Calculated properties

crystal, space group, system, theory, remark, result, experiment
InAl3N4, R3m, -, PET-OMAD-S (machine-learned potential), -, K_0 175 GPa, -
HgCd2S2Se, R3m, -, HSE06 hybrid DFT, -, calculated VBM–CBM gap 0.95 eV, -
La2Ni3ZnSb4, P-4m2, -1% uniaxial strain along [110], HSE06 hybrid DFT, "doubtful: the average over energy may be far from the value at the Fermi level itself, and can even change the other way", average DOS within approximately ±0.2 eV of the Fermi level 0.260 states/eV per atom, -
BaPd5, F-43m, -, r2SCAN meta-GGA, without LO-TO splitting, highest optical phonon frequency at Γ 248 1/cm, -
Ni8Bi2P, Immm, -, MS-PBEl, -, average DOS within approximately ±0.4 eV of the Fermi level 0.841 states/eV per atom, -
TaNbS4, P-3m1, -2% biaxial strain in the (0001) plane, r2SCAN+D3(BJ), -, cell parameter a 3.259 Å; c 24.18 Å; ρ 6.005 g/cm3; nearest-neighbor distance averaged over all atoms 2.452 Å; shortest Ta nearest-neighbour distance 2.450 Å; maximum distance from Ta to its first-shell neighbors 2.451 Å, -
CsBr (cesium bromide), Pm-3m, on the lattice of TlBr, G0W0+BSE, -, ground-state direct-exciton binding energy 0.583 eV; energy of the first bright exciton 6.617 eV; 589 nm refractive index with excitonic contributions included 1.863, unstrained CsBr (8-coordinated Cs): refractive index = 1.698 (at 589 nm)
MoCuO4, Cmmm, -, PBEsol+DMFT, -, calculated VBM–CBM gap 1.13 eV, -